## GaAl5As6 (C2/m), neutral As interstitial, 36-atom cell
PBE+D4 results
density of states within about 0.4 eV of the Fermi level: 0.225 states/eV per atom

## TaNbC (P2/m)
WC results
density of states within about 0.4 eV of the Fermi level: 0.394 states/eV per atom

## α-Ti (P63/mmc), Mo substituting for Ti, 1 in 36
AM05 results
density of states within about 0.4 eV of the Fermi level: 1.318 states/eV per atom

## GeSiCSn (No. 186)
vdW-DF-cx results
density of states within about 0.4 eV of the Fermi level: 0.075 states/eV per atom